Simulation summary

GGA-PBEsol gives hcp Ru(0001) (bottom) / RuSi(110) in the CsCl structure (top) (stacking listed from the bottom, 15:8 coincidence supercell, up to 0.8% strain, close-packed rows aligned) (remark: the same calculation in r2SCAN missed its lab check; an idealized interface) a work of adhesion between the lower Ru and the upper RuSi of 4.42 J m-2.
RPBE predicts that the Ti-terminated rock-salt TiN(111)/fcc Al(111) interface (bottom-up, ≤ 3% lattice strain, aligned close-packed directions) (remark: the same calculation in r2SCAN missed its lab check; an idealized interface) has a work of adhesion Wad of the TiN (lower)/Al (upper) interface of 3.65 J m-2.
GGA-PBEsol gives the Si-terminated fluorite CoSi2(111) / C11b WSi2(110) junction (stacking listed from the bottom, 4:3 coincidence supercell, up to 2.3% strain, close-packed rows aligned) (remark: the same calculation in r2SCAN missed its lab check; an idealized interface) a W_adh for CoSi2 (bottom)/WSi2 (top) of 2.72 J m-2.
GGA-PBEsol gives the coincidence interface of Cu(111) with Si-terminated 3C-SiC(111) (matched at 13:9 surface cells, rotated by 13.9°, SiC strained by -1.4% and -1.4%) (remark: the same calculation in r2SCAN missed its lab check; an idealized interface; its electronic or magnetic state is unsure) a W_adh of 3.70 J m-2.
r²SCAN gives the bcc Ta(110) / hcp Ru(0001) junction (the lowest in energy of 3 small samples, listed from the bottom up, matched at 9:11 surface cells, strained by up to 0.1%, each crystal's close-packed rows turned from the last one's by 5°, with about 25% of the atoms exchanged at random between the two interfacial planes) (remark: this method missed its lab check; the mixing is imposed, and needn't be stable) an adhesion work Wa of Ru on underlying Ta, inclusive of the demixing energy of 5.88 J m-2.
GGA-PBEsol gives the contact between the (111) face of face-centered cubic copper and the (001) face of PdAl in the B20 structure (bottom-up sequence, lattice matching 17:4 (surface cells), largest strain 1.7%, in-plane rotation of close-packed rows 5° per successive crystal) (remark: the same calculation in r2SCAN missed its lab check; an idealized interface) a work of adhesion between the lower Cu and the upper PdAl of 2.47 J m-2.
RPBE predicts that a rock-salt TaC(001) barrier layer of 4 atomic planes between fcc Cu(111) leads (bottom-to-top order, 9:5:9 commensurate interface supercell (surface cells per layer), max. strain 1.3%, layer-to-layer twist of close-packed rows 16°, then 16°, top and bottom electrodes aligned) (remark: the same calculation in r2SCAN missed its lab check; an idealized interface) has a thermodynamic work of adhesion, upper copper on TaC of 1.31 J m-2.
GGA-PBEsol predicts that fcc copper(111) / fcc rhodium(111) (listed from the bottom up, coherent, strained by up to 3.1%, close-packed rows parallel) (remark: the same calculation in r2SCAN missed its lab check; an idealized interface) has a work of adhesion of Rh on Cu of 3.91 J m-2.
r²SCAN predicts that the hcp/hcp interface with Re(0001) ∥ Ru(0001) (bottom-up, ≤ 1% lattice strain, aligned close-packed directions) (remark: this method missed its lab check; an idealized interface) has a work of adhesion of Ru on Re of 5.93 J m-2.
r²SCAN predicts that the bcc W(110) / 3 atomic planes of Ta-terminated rock-salt TaN(111) / bcc W(110) junction (listed from the bottom up, matched at 6:5:6 surface cells, strained by up to 1.3%, each crystal's close-packed rows turned from the last one's by 19° then 19°) (remark: this method missed its lab check; an idealized interface) has a thermodynamic work of adhesion, upper tungsten on TaN of 5.53 J m-2.
r²SCAN gives the N-terminated rock-salt TiN(111) / CsCl-type RuAl(110) junction (bottom-up sequence, lattice matching 10:6 (surface cells), largest strain 1.2%, in-plane rotation of close-packed rows 19° per successive crystal) (remark: this method missed its lab check; an idealized interface; it has moments that may be an artifact) a W_adh for TiN (bottom)/RuAl (top) of 2.76 J m-2.
GGA-PBEsol predicts that the fcc Cu(111) / Y-terminated C15 Al2Y(111) junction (bottom-up sequence, lattice matching 19:4 (surface cells), largest strain 0.4%, in-plane rotation of close-packed rows 23° per successive crystal) (remark: the same calculation in r2SCAN missed its lab check; an idealized interface) has a work of adhesion between the lower Cu and the upper Al2Y of 2.69 J m-2.
GGA-PBEsol predicts that the C54 TiSi2(001) / rock-salt TiN(001) junction (written from lowest layer to highest, supercell of 7:15 surface cells, strained by no more than 1.5%, each crystal's close-packed rows at 2° to those just beneath, a-axis shortest, c-axis longest) (remark: the same calculation in r2SCAN missed its lab check; an idealized interface; a lower structure may exist) has a W_adh for TiSi2 (bottom)/TiN (top) of 1.54 J m-2.
RPBE predicts that the hcp Ru(0001) / Al-terminated θ-CuAl2(110) junction (stacking listed from the bottom, 3:1 coincidence supercell, up to 2.3% strain, close-packed rows aligned) (remark: the same calculation in r2SCAN missed its lab check; an idealized interface) has a work of adhesion between the lower Ru and the upper CuAl2 of 2.92 J m-2.
r²SCAN predicts that the fcc Rh(111) / 1 atomic plane of rock-salt TiN(001) / fcc Rh(111) junction (bottom-to-top order, 16:11:16 commensurate interface supercell (surface cells per layer), max. strain 1.6%, layer-to-layer twist of close-packed rows 4°, then 4°, top electrode twinned with respect to the bottom one) (remark: this method missed its lab check; an idealized interface; it has moments that may be an artifact) has a thermodynamic work of adhesion, upper rhodium on TiN of 2.24 J m-2.
RPBE gives the bcc Mo(110)/C40 VSi2(0001) interface (bottom-up sequence, lattice matching 10:4 (surface cells), largest strain 0.8%, in-plane rotation of close-packed rows 4° per successive crystal) (remark: the same calculation in r2SCAN missed its lab check; an idealized interface) a work of adhesion between the lower Mo and the upper VSi2 of 3.80 J m-2.
r²SCAN predicts that the Re(hcp)/Mo(bcc) interface in the (0001)/(110) orientation (bottom-up sequence, lattice matching 15:14 (surface cells), largest strain 0.7%, in-plane rotation of close-packed rows 11° per successive crystal) (remark: this method missed its lab check; an idealized interface) has a work of adhesion of Mo on Re of 4.84 J m-2.
vdW-DF-cx gives the fcc Rh(111) / one sheet of h-BN / fcc Rh(111) junction (listed from the bottom up, matched at 13:16:13 surface cells, strained by up to 1.8%, each crystal's close-packed rows turned from the last one's by 14° then 14°, the two leads aligned, taking the sheet's zigzag rows) (remark: the same calculation in r2SCAN missed its lab check; an idealized interface; a layer is distorted or partly rebuilt) a work of adhesion (between the h-BN and the upper Rh) of 1.00 J/m².
RPBE predicts that the junction of (111)-oriented fcc copper with (112)-oriented I4/mmm-phase Pt2Si (bottom-up sequence, lattice matching 16:4 (surface cells), largest strain 2.4%, in-plane rotation of close-packed rows 10° per successive crystal) (remark: the same calculation in r2SCAN missed its lab check; an idealized interface) has a work of adhesion between the lower Cu and the upper Pt2Si of 1.77 J m-2.
GGA-PBEsol gives the bcc W(110) / 7 atomic planes of Ta-terminated rock-salt TaN(111) / fcc Cu(111) junction (listed from the bottom up, matched at 10:9:12 surface cells, strained by up to 4.1%, each crystal's close-packed rows turned from the last one's by 0° then 29°) (remark: the same calculation in r2SCAN missed its lab check; an idealized interface; a lower structure may exist) an interfacial work of adhesion between TaN and the underlying W of 6.56 J m-2 and a thermodynamic work of adhesion, upper copper on TaN of 4.15 J m-2.
GGA-PBEsol gives the D022 Al3Nb(112) / 7 atomic planes of N-terminated rock-salt TiN(111) / D022 Al3Nb(112) junction (bottom-to-top order, 3:10:3 commensurate interface supercell (surface cells per layer), max. strain 3.1%, layer-to-layer twist of close-packed rows 28°, then 28°, top and bottom electrodes aligned) (remark: the same calculation in r2SCAN missed its lab check; an idealized interface; a lower structure may exist) a W_adh of the upper Al3Nb on TiN of 3.69 J m-2.
RPBE gives the interface between fcc Cu(111) and CsCl-type RuAl(110) (stacking listed from the bottom, 18:8 coincidence supercell, up to 1.3% strain, close-packed rows aligned) (remark: the same calculation in r2SCAN missed its lab check; an idealized interface) a work of adhesion between the lower Cu and the upper RuAl of 2.43 J m-2.
RPBE gives the hcp Ru(0001) / δ-Ni2Si(010) junction (listed from the bottom up, matched at 11:2 surface cells, strained by up to 1.8%, each crystal's close-packed rows turned from the last one's by 1°) (remark: the same calculation in r2SCAN missed its lab check; an idealized interface) a work of adhesion between the lower Ru and the upper Ni2Si of 3.52 J m-2.
RPBE gives the N-terminated rock-salt TaN(111) / MnP-type NiSi(010) junction (listed from the bottom up, matched at 10:3 surface cells, strained by up to 1.7%, each crystal's close-packed rows turned from the last one's by 7°) (remark: the same calculation in r2SCAN missed its lab check; an idealized interface) a W_adh for TaN (bottom)/NiSi (top) of 0.80 J m-2.
GGA-PBEsol predicts that the bcc Mo(110) / D023 Al3Zr(114) junction (listed from the bottom up, matched at 16:2 surface cells, strained by up to 1.9%, each crystal's close-packed rows turned from the last one's by 15°) (remark: the same calculation in r2SCAN missed its lab check; an idealized interface) has a work of adhesion between the lower Mo and the upper Al3Zr of 3.68 J m-2.
GGA-PBEsol gives the fcc Cu(111) / P63/mmc Al3Ir(11-20) junction (listed from the bottom up, matched at 21:2 surface cells, strained by up to 2.6%, close-packed rows parallel) (remark: the same calculation in r2SCAN missed its lab check; an idealized interface) a work of adhesion between the lower Cu and the upper Al3Ir of 2.72 J m-2.
GGA-PBEsol predicts that the fcc Ir(111) / Ti-terminated C49 TiSi2(010) junction (bottom-up sequence, lattice matching 12:6 (surface cells), largest strain 2.1%, in-plane rotation of close-packed rows 14° per successive crystal) (remark: the same calculation in r2SCAN missed its lab check; an idealized interface) has a work of adhesion between the lower Ir and the upper TiSi2 of 4.50 J m-2.
r²SCAN gives the coincidence interface of Al3Sc(111) with N-terminated WC-type TaN(0001) (1:4 coincidence cell, rotation angle 0°, TaN strained by -1.6% and -1.6%) (remark: this method missed its lab check; an idealized interface; its electronic or magnetic state is unsure; the parted face is only metastable) a W_adh of 5.52 J m-2.
r²SCAN gives the bcc W(110) / C11b WSi2(110) junction (bottom-up sequence, lattice matching 10:4 (surface cells), largest strain 0.5%, in-plane rotation of close-packed rows 5° per successive crystal) (remark: this method missed its lab check; an idealized interface) a work of adhesion between the lower W and the upper WSi2 of 4.71 J m-2.
RPBE predicts that the coincidence interface of Mo(110) with Ta-terminated WC-type TaN(0001) (15:14 coincidence cell, rotation angle 0.4°, TaN strained by 1.4% and -0.7%) (remark: the same calculation in r2SCAN missed its lab check; an idealized interface) has a W_adh of 5.08 J m-2.
RPBE predicts that the bcc Mo(110) / C11b Re2Al(103) junction (stacking listed from the bottom, 6:2 coincidence supercell, up to 2.8% strain, close-packed rows aligned) (remark: the same calculation in r2SCAN missed its lab check; an idealized interface) has a work of adhesion between the lower Mo and the upper Re2Al of 5.14 J m-2.
GGA-PBEsol predicts that the fcc Cu(111) / 1 atomic plane of bcc W(110) / fcc Cu(111) junction (bottom-to-top order, 9:7:9 commensurate interface supercell (surface cells per layer), max. strain 1.7%, layer-to-layer twist of close-packed rows 7°, then 7°, top and bottom electrodes aligned) (remark: the same calculation in r2SCAN missed its lab check; an idealized interface) has a thermodynamic work of adhesion, W/upper Cu interface of 4.33 J m-2.